Simulation summary

C8H8BrNSe2 in P21 (at 2 GPa) was studied in r2SCAN (remark: doubtful), where its hole mass (harmonic mean over directions) equals 2.388 m_e.